## gallium nitride, N-Ge pair (N$_{\mathrm{i}}$–Ge$_{\mathrm{Ga}}$), charge +1, spin 1/2, about C1 symmetry, nucleus: Ga with 4 N at 1.90 to 1.93 Å, 1.9 Å from the atom with the most spin
DD-PBE0 on HSE06 geometries results
C$_{Q}$(⁶⁹Ga): 23.6 MHz
Voronoi spin population of the atom: 0.011 electrons